Within PET-OMat-S (machine-learned potential), Pt5Dy2Si2 (space group #123) is found to have a shear modulus (Hill average) of 53.38 GPa, a Young's modulus (Hill average) of 143.7 GPa, an elastic constant C11 of 203.9 GPa, an elastic constant C12 of 102.6 GPa, an elastic constant C13 of 142.7 GPa and an elastic constant C33 of 246.2 GPa. NiNaRbO2 (space group #12) was studied in PBE+U, where its lattice constant a equals 12.16 Å, its lattice constant b equals 3.401 Å, its lattice constant c equals 8.908 Å and its β of the conventional cell equals 111.2 °. Cu2Tl2STe (space group #38) was studied in PET-OMAD-S (machine-learned potential), where its lowest optical phonon at the zone centre (negative if imaginary) equals -44.74 cm⁻¹. Experimentally, unstrained Au (Fm-3m) has a refractive index of 0.21 (at 600 nm, 298 K, bulk sample). Within MVS, face-centered cubic Au ((111) in-plane biaxial strain of +1.5%) is found to have a reflectance at 589 nm of 92.72 %, a refractive index at 589 nm of 0.215, an extinction coefficient at 589 nm of 3.221, a refractive index at 193 nm of 1.358 and an extinction coefficient at 193 nm of 1.215. Within WC, MgHF (space group #31) is found to have an onset of strong absorption (10 per μm) of 5.362 eV, a reflectance at 589 nm of 6.575 %, a refractive index at 589 nm of 1.690, an extinction coefficient at 589 nm of 0.000, a refractive index at 193 nm of 2.316 and an extinction coefficient at 193 nm of 1.048. Within HSE06+BSE, C6H11NO5 (space group #1) is found to have a binding energy of the lowest direct exciton of 3.376 eV, an energy of the lowest bright exciton of 5.893 eV and a refractive index at 589 nm with excitons of 1.621. Within r²SCAN, GaAlSc6O (space group #129) is found to have a density of states within about 0.4 eV of the Fermi level of 0.972 states/eV per atom and an energy relative to the F-43m order of -0.045 meV/atom. Al2Ru (space group P4/mmm) was studied in rSCAN (remark: doubtful: it includes the strain energy of another functional's geometry), where its energy of formation equals -0.56 eV/atom. Within HSE06, RhIr5Ta2 (space group #38) (remark: doubtful: it includes the strain energy of another functional's geometry) is found to have an energy of formation of -0.84 eV/atom. ScKTe2 (space group #166) (fixed RbScTe2 cell) was studied in PET-OMat-S (machine-learned potential), where its elastic constant C44 equals 13.08 GPa, its Poisson's ratio (Hill average) equals 0.226, its longitudinal speed of sound in a polycrystal equals 3.291 km/s, its transverse speed of sound in a polycrystal equals 1.958 km/s and its elastic Debye temperature equals 197.7 K. Cu4Co3Ti3 (space group #156) was studied in EAM (force field) (remark: doubtful: it relaxed to a cell whose proportions differ from the given one's by over 8%; without LO-TO splitting), where its top optical phonon equals 302 cm-1. In3AlAs2Sb2 (space group P-4m2) was studied in GGA-PBEsol, where its energy of formation equals -0.16 eV/atom.